Simulation summary

Compound  Symmetry  Method  Incompressibility [GPa]
Sc2Zr4GeSe12  C2/m  DFT (r2SCAN)  34